Computed values

## La8O4Se3S5 (space group P1)
DFT-HSE06 results
remark: doubtful: it includes the strain energy of another functional's geometry
enthalpy of mixing ΔH_mix from the P21/c end members La2OSe2 and La2OS2: 10.43 meV atom⁻¹

## La8O4Se7S (space group P1)
DFT-HSE06 results
remark: doubtful: it includes the strain energy of another functional's geometry
enthalpy of mixing ΔH_mix from the P21/c end members La2OSe2 and La2OS2: 0.048 meV atom⁻¹